Simulation summary

| formula | system | theory | remark | largest fluorine shift from the ideal position [Å] |
|---|---|---|---|---|
| rutile TiO2 codoped with 1 N_O and 1 F_O per 16 f.u. | lowest arrangement found, stress-free, space group Fmm2 | r2SCAN+rVV10 | not checked against measurements | 0.01 |